Computed values

* WNi6Sn (P-3m1), (0001) surface: RPBE (remark: on (0001), next to Ni) ETS for H2 dissociation in RPBE 0.24 eV, DFT-RPBE energy of side-by-side H2 dissociation products -0.67 eV